First-principles data

Formula  Symmetry  Case  Functional  Remark  Result
Ru₂CO  R3m, no. 160  -  HSEsol  -  calculated min. direct gap 1.223 eV
SrZnW₂O₈  I4̄, no. 82  -  DFT (LDA)  doubtful: it includes the strain energy of another functional's geometry  formation energy -2.46 eV per atom
Al₂CO  R3̄m, no. 166  ε_biax = +2.25% in the (101̄0) plane  DFT-r2SCAN  -  volume per atom 10.2 Å³/atom
MgLa₂TlN  P4/mmm, no. 123  -  DFT-r2SCAN  -  cell length a 5.162 Å; unit cell dimension c 4.501 Å; ρ 7.205 g/cc; ⟨d_NN⟩ 2.618 Å; average nearest-neighbor distance around Tl (CN = 12) 3.500 Å